Q: What does r²SCAN ΔSCF on r²SCAN+rVV10 geometries give for a Sc atom (in C10H10O3Sc; bonded to 6 C, and to 2 O of the surface) of the adsorbed product of the step O-Sc(C5H5)2* + O3 → O-Sc(C5H5)(C5H5O3)* (earlier: ScCp3 binds at O-H and loses Cp as CpH) on hydroxylated α-cristobalite SiO2(101) (single silanols, 4.9 OH/nm²) (adsorbed at a surface density of 0.61 × 10¹⁴ per cm²) (remark: not checked against measurements; the product may have lower forms; less sure for a transition metal in a compound)?
A: The core-level Sc 2p3/2 binding-energy shift (relative to Sc bonded to 15 C in gaseous ScCp3) is 0.07 eV, the initial-state part of the Sc 2p3/2 shift (relative to Sc bonded to 15 C in gaseous ScCp3) is 0.10 eV and the final-state (screening) part of the Sc 2p3/2 shift (relative to Sc bonded to 15 C in gaseous ScCp3) is -0.03 eV.